Calculated properties

Compound  Symmetry  System  Theory  Remark  Result
amorphous 1:3:2 indium-gallium-zinc oxide  -  Ga atom (bonded to 4 O; 3.55 Å from the defect) at interstitial H (charge -1; as a hydroxyl; nearest metals Zn at 2.4 Å, Zn at 2.4 Å, Zn at 2.4 Å, Ga at 2.6 Å and In at 2.7 Å)  r2SCAN meta-GGA  such values missed their lab check; a learned potential made the glass; metals trap two of the electrons, and in HSE06 such forms are almost never as stable as charge +1; includes a lasting rearrangement of the glass  quadrupole coupling C_Q of ⁷¹Ga -20.7 MHz; field-gradient asymmetry η 0.21
CH₃ adsorbate on a tetragonal MoSi₂(112) slab with Si termination and a pre-existing I adlayer of 5.6 atoms nm⁻²  -  periodic surface cell of 1.24 square nanometres  rev-vdW-DF2  the surface itself rearranges; the search may have missed a lower arrangement of the layer  net Bader charge on the adsorbate -0.65 e; work function change on adsorption -0.16 eV; highest harmonic wavenumber of the adsorbate 3047 cm-1
nitrided SiO₂ on (001) silicon  -  regular Si-Si bond with added N (charge -1; 1.0 Å into the Si from the interface; nearest its centre are N at 0.5 Å, Si at 1.6 Å and Si at 1.6 Å) in a stack  PBEsol on HSE06 geometries  atoms' shifts narrowly missed their lab check; one small model of the interface  initial-state O 1s binding-energy shift caused by the defect (one atom 4.5 Å from the defect's centre) -0.54 eV
TiTaN₂  I4₁/amd, no. 141  diffusion of interstitial Ag, alloy with an ordered atomic arrangement  RPBE on r²SCAN geometries  not checked against measurements  migration barrier (along [100]) 0.89 eV; migration barrier (in all three dimensions) 1.05 eV; solution energy at the highest saddle (against bulk Ag) 11.55 eV; energy of the true interstitial above the lowest form, where it takes a host atom's site 0.24 eV; migration barrier as a true interstitial, never resting on a host atom's site 0.65 eV
amorphous In-Ga-O with In:Ga = 1:2  -  O atom (bonded to 3 Ga; 2.58 Å from the defect) at an O vacancy (charge +2; the missing O was bonded to 1 In and 2 Ga; nearest metals In at 2.1 Å, Ga at 2.2 Å, Ga at 2.4 Å, Ga at 3.0 Å and Ga at 3.7 Å)  r2SCAN meta-GGA  not checked against measurements; a learned potential made the glass; includes a lasting rearrangement of the glass; without the cell's charged background, about 0.2 eV higher per unit of positive charge; with the core hole its sign may differ  initial-state O 1s binding-energy shift (relative to its element's mean in the defect-free film) 0.74 eV; initial-state O 1s binding-energy shift (relative to the same atom without the defect) 0.87 eV
amorphous carbon-doped silicon oxide (SiCOH) with a methyl/Si molar ratio of unity (represented by Si₂₂C₂₂O₃₃H₆₆)  -  reaction Si-CH3 + HBr → Si-Br + CH4 of one molecule with one Si-CH3 bond, scissile bond of 1.84 Å chosen to give a low-energy transition structure, attacked Si center bearing 3 O and 1 C, departing C bearing 3 H and 1 Si, angled 111°, 111° and 112° from that bond  rev-vdW-DF2 on r²SCAN+rVV10 geometries  the same calculation in r2SCAN+rVV10 missed its lab check on reaction energies; the glass is a bond-switching model  reaction energy (from the free gas and the empty glass, with the by-product removed to the gas, negative if favourable) -0.91 eV
amorphous form of Ga₂O₃  -  O atom (bonded to 3 Ga; 3.35 Å from the defect) at an O vacancy holding one H (charge +1; as H on metal; the missing O was bonded to 3 Ga; nearest metals Ga at 1.9 Å, Ga at 2.0 Å, Ga at 2.4 Å, Ga at 2.8 Å and Ga at 3.6 Å)  r2SCAN meta-GGA  such values missed their lab check; a learned potential made the glass  quadrupole coupling C_Q of ¹⁷O 5.80 MHz; field-gradient asymmetry η 0.53
gas-phase reaction Ti(CH₃O)₂Cl₂ + CH₃OH → Ti(CH₃O)₃Cl + HCl  -  -  ωB97X-D3(BJ)  -  Ti-O distance (new bond in the first product) 1.77 Å; Ti-O Mayer bond order (new bond in the first product) 1.04; Hirshfeld charge on the Ti in the first product 0.60 e; H-Cl distance (new bond in the second product) 1.28 Å; H-Cl Mayer bond order (new bond in the second product) 0.99